Simulation summary

When the (100) face of tetragonal V3Mo4 in I4/mmm, No. 139 (4.6 Å film) is calculated with DFT-LDA, the computed bandgap is 0.00 eV. When tetragonal Ti6C2O in P42/mnm, No. 136 is calculated with MACE-MPA-0 (machine-learned potential), the min. optical phonon freq. at Γ (imag. as negative) is 96.23 cm^-1. When triclinic Ba3SrSn2Te6 in P1, No. 1 is calculated with SOGGA, the direction-averaged hole mass m_h (harmonic mean) is 0.740 m_0. We ran r²SCAN on CsRbZn2P2 in P-3m1 and found that its direction-averaged hole mass m_h (harmonic mean) is 0.219 m_0. We ran EAM (force field) on tetragonal Ti3CoPd2 in P4/mmm, No. 123 and found that its mean atomic volume is 15.8 Å³/atom. We ran PET-OMat-S+D3(BJ) (machine-learned potential) on a neutral Nb self-interstitial in orthorhombic InNbO4 in Pnc2, No. 30 (24-atom cell, from the pure elements) and found that its formation energy is 1.87 eV. We ran PET-OMat-S (machine-learned potential) on Ge incorporated on the Al sublattice (10-fold site) in orthorhombic PdAl2 in Pnma, No. 62 (1 in 16) and found that its substitution energy E_sub is 0.70 eV. We ran r²SCAN on neutral N at an interstitial site in tetragonal MnIr8 in I4/mmm, No. 139 (27-atom cell, Mn-rich) (remark: doubtful: it includes the strain energy of another functional's geometry) and found that its formation energy is 3.05 eV.